Computed values

* tetradymite-type Bi2Te2Se (R-3m), sheet, 2 layers: vdW-DF2 ionization energy 5.55 eV
* ScInN2 (R-3m), (11-20) surface, 9.8 Å film: PBE ionization energy 4.20 eV
* In4GaAs4Sb (R3m), (11-20) slab, 8.6 Å film: PBE ionization energy 4.81 eV
* thortveitite-type In2Ge2O7 (C2/m), (110) surface, 15.9 Å film: PBE ionization energy 7.36 eV
* CsKSnCl6 (F-43m), (110) surface, 11.1 Å film: PBE0@PBE ionization energy 8.67 eV
* anatase titanium dioxide, (100) slab, 7.5 Å film: HSEsol ionization energy 8.29 eV; vs expt.: TiO2 (anatase, I41/amd): ionisation energy = 7.3 eV (valence band maximum relative to vacuum)
* B2NP (R3m), (11-20) slab, 8.7 Å film: PBEsol ionization energy 4.82 eV
* antimony telluride (Sb2Te3) (R-3m), ultrathin sheet, 1 layer: PBE+D3(BJ) ionization energy 4.88 eV
* Al2O3 (R-3), (11-20) surface, 4.8 Å film: r2SCAN+D4 ionization energy 7.32 eV
* CdZnSe2 (R3m), (11-20) slab, 8.3 Å film: WC ionization energy 5.76 eV
* calcium fluoride (CaF2), film with its surfaces parallel to the (010) planes, about 7 Å thick: PBEsol+D3(BJ) ionization energy 7.86 eV
* Bi4O4Cl3Br (Amm2), ultrathin sheet, 1 layer: optB88-vdW ionization energy 7.91 eV